AlSn₂TaO₆ (space group R3) | a calculation of effective masses (r2SCAN on HSE06's structure, without spin-orbit coupling) | lowest hole effective mass in any crystal direction 0.43 m0 | largest principal effective mass of holes 0.81 m0 | vertical energy spacing from the valence band edge to the next band below 1.90 eV | minimum energy separation to the next conduction band for states near the CBM 0.14 eV | smallest energy separation to the next band among states near the valence band maximum 1.80 eV | magnitude of the exchange splitting of the conduction band edge 0.00 eV
ScOCl (space group Pmmn) | r2SCAN+D4 | lowest hole effective mass in any crystal direction 1.44 m0 | largest principal effective mass of holes 8.40 m0 | vertical energy spacing from the valence band edge to the next band below 0.12 eV | intralayer anisotropy factor of m_e* (largest/smallest) 3.8 | electron effective mass along the lightest in-plane direction 0.86 m0
chalcopyrite CuInS₂ | a calculation of effective masses (r2SCAN on HSE06's structure, without spin-orbit coupling) | lowest hole effective mass in any crystal direction 1.01 m0 | largest principal effective mass of holes 1.06 m0 | vertical energy spacing from the valence band edge to the next band below 0.04 eV | minimum energy separation to the next conduction band for states near the CBM 1.86 eV | smallest energy separation to the next band among states near the valence band maximum 0.00 eV | magnitude of the exchange splitting of the conduction band edge 0.00 eV; vs measured: hole mass = 1.3 m_e (roquesite, Hall effect)
SnGe₂O₆ (space group P312) | a calculation of effective masses (r2SCAN on HSE06's structure, without spin-orbit coupling) | lowest hole effective mass in any crystal direction 0.51 m0 | largest principal effective mass of holes 7.98 m0 | vertical energy spacing from the valence band edge to the next band below 0.80 eV | minimum vertical separation between the two lowest conduction bands near the CBM (r2SCAN) 5.00 eV | smallest energy separation to the next band among states near the valence band maximum 0.43 eV
Cd₂P₂Se₆ (space group R3̄) | a calculation of effective masses (r2SCAN on HSE06+D3's structure, without spin-orbit coupling) | lowest hole effective mass in any crystal direction 0.71 m0 | largest principal effective mass of holes 36.51 m0 | vertical energy spacing from the valence band edge to the next band below 0.41 eV | minimum energy separation to the next conduction band for states near the CBM 0.80 eV | smallest energy separation to the next band among states near the valence band maximum 0.16 eV | magnitude of the exchange splitting of the conduction band edge 0.00 eV
LaCd₂SbO₆ (space group R3̄) | r2SCAN | lowest hole effective mass in any crystal direction 1.96 m0 | largest principal effective mass of holes 27.69 m0 | valence-band DOS effective mass 6.41 m0 | vertical energy spacing from the valence band edge to the next band below 0.00 eV | smallest energy separation to the next band among states near the valence band maximum 0.00 eV | splitting between the spin-up and spin-down valence band maxima 0.00 eV
ZnAlSbSe (space group Cc) | a calculation of effective masses (r2SCAN on HSE06's structure, without spin-orbit coupling) | lowest hole effective mass in any crystal direction 0.39 m0 | largest principal effective mass of holes 1.54 m0 | vertical energy spacing from the valence band edge to the next band below 0.21 eV | minimum energy separation to the next conduction band for states near the CBM 0.45 eV | smallest energy separation to the next band among states near the valence band maximum 0.10 eV | average effective mass of the heavier carrier (r2SCAN) 0.75 m0
BiAlTeO₆ (space group Pna2₁) | a calculation of effective masses (r2SCAN on HSE06's structure, without spin-orbit coupling) | lowest hole effective mass in any crystal direction 1.12 m0 | largest principal effective mass of holes 2.29 m0 | vertical energy spacing from the valence band edge to the next band below 0.57 eV | minimum energy separation to the next conduction band for states near the CBM 0.06 eV | smallest energy separation to the next band among states near the valence band maximum 0.26 eV | magnitude of the exchange splitting of the conduction band edge 0.00 eV
LiSi₇S (space group P3̄m1) | r2SCAN+rVV10 | lowest hole effective mass in any crystal direction 0.34 m0 | largest principal effective mass of holes 1.26 m0 | valence-band DOS effective mass 0.95 m0 | vertical energy spacing from the valence band edge to the next band below 0.00 eV | smallest energy separation to the next band among states near the valence band maximum 0.00 eV | splitting between the spin-up and spin-down valence band maxima 0.00 eV
ordered Ga₀.₅Al₀.₅N (space group P4̄m2) | a calculation of effective masses (r2SCAN on HSE06's structure, without spin-orbit coupling) | lowest hole effective mass in any crystal direction 1.00 m0 | largest principal effective mass of holes 1.85 m0 | vertical energy spacing from the valence band edge to the next band below 0.00 eV | minimum energy separation to the next conduction band for states near the CBM 0.53 eV | smallest energy separation to the next band among states near the valence band maximum 0.00 eV
CaSnI₄ (space group Pmm2) | a calculation of effective masses (r2SCAN on HSE06+D3's structure, without spin-orbit coupling) | lowest hole effective mass in any crystal direction 0.34 m0 | largest principal effective mass of holes 0.89 m0 | vertical energy spacing from the valence band edge to the next band below 1.04 eV | minimum energy separation to the next conduction band for states near the CBM 1.26 eV | smallest energy separation to the next band among states near the valence band maximum 0.88 eV | magnitude of the exchange splitting of the conduction band edge 0.00 eV
SrGa₂N₂ (space group R3̄m) | a calculation of effective masses (r2SCAN on HSE06's structure, without spin-orbit coupling) | lowest hole effective mass in any crystal direction 0.13 m0 | largest principal effective mass of holes 1.21 m0 | vertical energy spacing from the valence band edge to the next band below 1.33 eV | minimum energy separation to the next conduction band for states near the CBM 1.69 eV | smallest energy separation to the next band among states near the valence band maximum 1.23 eV
Ba₃PbS₄ (space group Pm3̄m) | a calculation of effective masses (r2SCAN on HSE06's structure, without spin-orbit coupling) | lowest hole effective mass in any crystal direction 0.318 m0 | largest principal effective mass of holes 0.318 m0 | vertical energy spacing from the valence band edge to the next band below 0.81 eV
InTeI (space group Cmc2₁) | a calculation of effective masses (r2SCAN on HSE06+D3's structure, without spin-orbit coupling) | lowest hole effective mass in any crystal direction 0.36 m0 | largest principal effective mass of holes 0.98 m0 | vertical energy spacing from the valence band edge to the next band below 0.14 eV | minimum energy separation to the next conduction band for states near the CBM 0.57 eV | smallest energy separation to the next band among states near the valence band maximum 0.05 eV
In₂GeSiO₆ (space group C2) | a calculation of effective masses (r2SCAN on HSE06's structure, without spin-orbit coupling) | lowest hole effective mass in any crystal direction 2.40 m0 | largest principal effective mass of holes 6.21 m0 | vertical energy spacing from the valence band edge to the next band below 1.54 eV | minimum energy separation to the next conduction band for states near the CBM 0.67 eV | smallest energy separation to the next band among states near the valence band maximum 0.22 eV | magnitude of the exchange splitting of the conduction band edge 0.00 eV
Pb₂ScSbO₆ (space group R3) | a calculation of effective masses (r2SCAN on HSE06's structure, without spin-orbit coupling) | lowest hole effective mass in any crystal direction 1.06 m0 | largest principal effective mass of holes 1.12 m0 | vertical energy spacing from the valence band edge to the next band below 0.43 eV | minimum energy separation to the next conduction band for states near the CBM 0.88 eV | smallest energy separation to the next band among states near the valence band maximum 0.31 eV